We ran DFT-PBEsol on ordered NbAs0.5P0.5 (space group Imm2) (+1.6% biaxial strain in the (001) plane) and found that its cell length a is 3.409 Å, its b-axis lattice constant is 3.456 Å, its cell length c is 11.28 Å, its D_calc is 7.292 g/cc, its average nearest-neighbour interatomic distance is 2.558 Å and its smallest first-neighbour distance of arsenic is 2.610 Å.
When rocksalt InP (space group Fm-3m) is calculated with DFT-PBE, the bulk modulus K is 74 GPa. Measurements on it find a bulk modulus of 130 GPa (6-coordinate, high-pressure phase).
When K2LuCuI6 (space group Fm-3m) is calculated with DFT-PBE, the calculated lowest direct band-gap energy E_dir is 1.609 eV.
When NbMoCN (space group Pmn21) is calculated with DFT-PBE, the cell volume per atom is 11 A^3/atom.